Computed values

* zinc-blende GaAs (F-43m), vacancy of As next to a vacancy of Ga, charge -2: r2SCAN (remark: such values missed their lab check; one k-point can split like atoms by about 0.3 eV) initial-state As 3d binding-energy shift from the perfect crystal (mean over 3 atoms 2.8 Å from the defect's centre) -1.17 eV, initial-state As 3d binding-energy shift from the perfect crystal (mean over 2 atoms 3.9 Å from the defect's centre) -0.36 eV